We ran r²SCAN on WS3 (tungsten trisulfide) in P4/nmm and found that its ρ is 3.845 g/cm3, its mean nearest-neighbor separation is 2.214 Å, its lattice parameter a is 6.332 Å, its c is 6.032 Å and its mean nearest-neighbor distance dNN(S) is 2.248 Å.